First-principles data

According to hybrid DFT (HSE06), substitutional manganese on the gallium site next to substitutional oxygen on the nitrogen site in wurtzite GaN [P6_3mc] (charge 0, spin 5/2, about Cs symmetry, nucleus: Mn with 3 N at 2.05 Å and 1 O at 2.16 Å, part of the defect and with the most spin) (remark: transition-metal guests' couplings missed their lab check; the orbital term is left out, and may be large) has a principal ⁵⁵Mn hyperfine value (smallest in size) of -97.6 MHz, a principal ⁵⁵Mn hyperfine value (middle in size) of -97.8 MHz, a principal ⁵⁵Mn hyperfine value (largest in size) of -105 MHz and a core-polarization part of the isotropic ⁵⁵Mn hyperfine coupling of -226 MHz.